DFT (LDA) predicts that antipolar orthorhombic (Pbca) HfO2 with Mg on 6.25% of the cation sites and compensating vacancies on 3.12% of the O sites (clamped to the polar phase's (111) plane at 0% biaxial strain, in its own lowest orientation, one quasi-random Hf30Mg2O62 cell) (remark: not checked against measurements) has a pseudocubic short-axis length of 4.966 angstrom, a middle pseudocubic lattice parameter of 5.027 angstrom and a largest of the three pseudocubic cell lengths of 5.155 angstrom.
DFT-HSE06 gives Y/V co-doped tetragonal HfO2 (P42/nmc) with 9.38% Y and 9.38% V on the cation sites (stress-free, one quasi-random Hf26Y3V3O64 cell) (remark: not checked against measurements; the tetragonal cell is distorted, and is tetragonal only on average) a pseudocubic short-axis length of 5.080 angstrom, a middle pseudocubic lattice parameter of 5.110 angstrom and a largest of the three pseudocubic cell lengths of 5.198 angstrom.
DFT-r2SCAN gives polar o-ZrO2 with 6.25% of the cations replaced by Ga and 1.56% of the O sites left vacant as compensation (clamped to the polar phase's (001) plane at +3% biaxial strain, in its own lowest orientation, one quasi-random Zr30Ga2O63 cell) (remark: not checked against measurements) a pseudocubic short-axis length of 4.978 angstrom, a middle pseudocubic lattice parameter of 5.214 angstrom and a largest of the three pseudocubic cell lengths of 5.439 angstrom.
DFT-r2SCAN gives non-polar orthorhombic (Pbcn) HfO2 with N on 3.12% of the anion sites and H on 3.12% of the anion sites (stress-free, Hf32O60N2H2 cell) (remark: not checked against measurements) a pseudocubic short-axis length of 4.913 angstrom, a middle pseudocubic lattice parameter of 5.226 angstrom and a largest of the three pseudocubic cell lengths of 5.739 angstrom.
DFT-HSE06 predicts that (Y, Mo) co-doped monoclinic Hf0.5Zr0.5O2 (P21/c) with 12.5% Y and 6.25% Mo on the cation sites (stress-free, one quasi-random Hf13Zr13Y4Mo2O64 cell) (remark: not checked against measurements) has a pseudocubic short-axis length of 5.167 angstrom, a middle pseudocubic lattice parameter of 5.199 angstrom and a largest of the three pseudocubic cell lengths of 5.353 angstrom.
r2SCAN+rVV10 gives Ba-Ta co-doped Pbcn ZrO2 (6.25 cat.% Ba, 12.5 cat.% Ta) (stress-free, one quasi-random Zr26Ta4Ba2O64 cell) (remark: not checked against measurements) a pseudocubic short-axis length of 5.011 angstrom, a middle pseudocubic lattice parameter of 5.225 angstrom and a largest of the three pseudocubic cell lengths of 5.630 angstrom.
DFT-r2SCAN predicts that polar o-ZrO2 with 6.25% of the cations replaced by Lu and 1.56% of the O sites left vacant as compensation (clamped to the polar phase's (001) plane at 0% biaxial strain, in its own lowest orientation, one quasi-random Zr30Lu2O63 cell) (remark: not checked against measurements) has a pseudocubic short-axis length of 5.082 angstrom, a middle pseudocubic lattice parameter of 5.120 angstrom and a largest of the three pseudocubic cell lengths of 5.289 angstrom.
DFT (LDA) predicts that antipolar orthorhombic ZrO2 (Pbca) with 6.25% of the cations replaced by Ta and 3.12% of the anions by N (stress-free, one quasi-random Zr30Ta2O62N2 cell) (remark: not checked against measurements) has a pseudocubic short-axis length of 4.979 angstrom, a middle pseudocubic lattice parameter of 5.028 angstrom and a largest of the three pseudocubic cell lengths of 5.201 angstrom.
r2SCAN+rVV10 gives tetragonal (P42/nmc) Hf0.5Zr0.5O2 with Y on 3.12% of the cation sites and P on 3.12% of the cation sites (stress-free, one quasi-random Hf15Zr15YPO64 cell) (remark: not checked against measurements) a pseudocubic short-axis length of 5.070 angstrom, a middle pseudocubic lattice parameter of 5.075 angstrom and a largest of the three pseudocubic cell lengths of 5.186 angstrom.
DFT-PBEsol predicts that potassium-doped Hf0.5Zr0.5O2, monoclinic P21/c polymorph, 6.25% cation-site substitution, 4.69% of O sites vacant as compensation (stress-free, one quasi-random Hf15Zr15K2O61 cell) (remark: not checked against measurements) has a pseudocubic short-axis length of 5.111 angstrom, a middle pseudocubic lattice parameter of 5.213 angstrom and a largest of the three pseudocubic cell lengths of 5.308 angstrom.
DFT (LDA) predicts that polar o-ZrO2 with 3.12% of the cations replaced by Be and 1.56% of the O sites left vacant as compensation (clamped to the polar phase's (001) plane at +2% biaxial strain, in its own lowest orientation, one quasi-random Zr31BeO63 cell) (remark: not checked against measurements) has a pseudocubic short-axis length of 4.957 angstrom, a middle pseudocubic lattice parameter of 5.135 angstrom and a largest of the three pseudocubic cell lengths of 5.312 angstrom.
DFT-r2SCAN predicts that monoclinic (P21/c) HfO2 with Al on 6.25% of the cation sites and Mo on 3.12% of the cation sites (stress-free, one quasi-random Hf29Al2MoO64 cell) (remark: not checked against measurements) has a pseudocubic short-axis length of 5.091 angstrom, a middle pseudocubic lattice parameter of 5.128 angstrom and a largest of the three pseudocubic cell lengths of 5.311 angstrom.
r2SCAN+rVV10 predicts that Hf0.5Zr0.5O2 + 9.38 at.% Y + 9.38 at.% V (cation basis), orthorhombic Pbca, antipolar (stress-free, one quasi-random Hf13Zr13Y3V3O64 cell) (remark: not checked against measurements) has a pseudocubic short-axis length of 5.001 angstrom, a middle pseudocubic lattice parameter of 5.067 angstrom and a largest of the three pseudocubic cell lengths of 5.229 angstrom.
DFT-r2SCAN gives antipolar orthorhombic ZrO2 (Pbca) with 6.25% of the cations replaced by Nb and 3.12% of the anions by N (stress-free, one quasi-random Zr30Nb2O62N2 cell) (remark: not checked against measurements) a pseudocubic short-axis length of 5.036 angstrom, a middle pseudocubic lattice parameter of 5.092 angstrom and a largest of the three pseudocubic cell lengths of 5.264 angstrom.
r2SCAN+rVV10 gives charge-compensated La-doped tetragonal HfO2 (P42/nmc) with La on 6.25% of cation sites and vacancies on 1.56% of O sites (clamped to the polar phase's (001) plane at 0% biaxial strain, in its own lowest orientation, one quasi-random Hf30La2O63 cell) (remark: not checked against measurements; the tetragonal cell is distorted, and is tetragonal only on average) a pseudocubic short-axis length of 5.043 angstrom, a middle pseudocubic lattice parameter of 5.132 angstrom and a largest of the three pseudocubic cell lengths of 5.263 angstrom.
DFT-HSE06 predicts that P42/nmc-phase Hf0.5Zr0.5O2 whose cation sites are 6.25% Sc and whose anion sites are 3.12% H (stress-free, one quasi-random Hf15Zr15Sc2O62H2 cell) (remark: not checked against measurements) has a pseudocubic short-axis length of 5.062 angstrom, a middle pseudocubic lattice parameter of 5.062 angstrom and a largest of the three pseudocubic cell lengths of 5.184 angstrom.
DFT-r2SCAN predicts that polar o-Hf0.5Zr0.5O2 with 3.12% of the cations replaced by Ba and 1.56% of the O sites left vacant as compensation (clamped to the polar phase's (111) plane at -2% biaxial strain, in its own lowest orientation, one quasi-random Zr16Hf15BaO63 cell) (remark: not checked against measurements) has a pseudocubic short-axis length of 5.021 angstrom, a middle pseudocubic lattice parameter of 5.070 angstrom and a largest of the three pseudocubic cell lengths of 5.239 angstrom.
DFT-r2SCAN predicts that (Al, P) co-doped monoclinic Hf0.5Zr0.5O2 (P21/c) with 6.25% Al and 6.25% P on the cation sites (stress-free, one quasi-random Hf14Zr14Al2P2O64 cell) (remark: not checked against measurements; a more distorted form of the stress-free monoclinic phase is lower) has a pseudocubic short-axis length of 5.130 angstrom, a middle pseudocubic lattice parameter of 5.172 angstrom and a largest of the three pseudocubic cell lengths of 5.343 angstrom.
DFT-PBEsol gives tetragonal (P42/nmc) HfO2 with Al on 6.25% of the cation sites, Gd on 6.25% of the cation sites and compensating vacancies on 3.12% of the O sites (stress-free, one quasi-random Hf28Al2Gd2O62 cell) (remark: not checked against measurements; the tetragonal cell is distorted, and is tetragonal only on average) a pseudocubic short-axis length of 5.079 angstrom, a middle pseudocubic lattice parameter of 5.081 angstrom and a largest of the three pseudocubic cell lengths of 5.136 angstrom.
r2SCAN+rVV10 predicts that antipolar orthorhombic Pbca ZrO2 (clamped to the polar phase's (101) plane at +3% biaxial strain, in its own lowest orientation) (remark: not checked against measurements) has a pseudocubic short-axis length of 5.126 angstrom, a middle pseudocubic lattice parameter of 5.171 angstrom and a largest of the three pseudocubic cell lengths of 5.213 angstrom.
DFT-PBEsol gives P42/nmc-phase ZrO2 whose cation sites are 6.25% Al and whose anion sites are 3.12% H (stress-free, one quasi-random Zr30Al2O62H2 cell) (remark: not checked against measurements) a pseudocubic short-axis length of 5.049 angstrom, a middle pseudocubic lattice parameter of 5.050 angstrom and a largest of the three pseudocubic cell lengths of 5.179 angstrom.
DFT-PBEsol gives charge-compensated Al-doped tetragonal Hf0.25Zr0.75O2 (P42/nmc) with Al on 6.25% of cation sites and vacancies on 1.56% of O sites (stress-free, one quasi-random Zr23Hf7Al2O63 cell) (remark: not checked against measurements) a pseudocubic short-axis length of 5.048 angstrom, a middle pseudocubic lattice parameter of 5.048 angstrom and a largest of the three pseudocubic cell lengths of 5.169 angstrom.
DFT-PBEsol gives non-polar orthorhombic (Pbcn) HfO2 with N on 1.56% of the anion sites and F on 1.56% of the anion sites (stress-free, Hf32O62NF cell) (remark: not checked against measurements) a pseudocubic short-axis length of 4.911 angstrom, a middle pseudocubic lattice parameter of 5.204 angstrom and a largest of the three pseudocubic cell lengths of 5.714 angstrom.
r2SCAN+rVV10 predicts that charge-compensated Sc-doped tetragonal Hf0.25Zr0.75O2 (P42/nmc) with Sc on 12.5% of cation sites and vacancies on 3.12% of O sites (stress-free, one quasi-random Zr21Hf7Sc4O62 cell) (remark: not checked against measurements) has a pseudocubic short-axis length of 5.066 angstrom, a middle pseudocubic lattice parameter of 5.069 angstrom and a largest of the three pseudocubic cell lengths of 5.134 angstrom.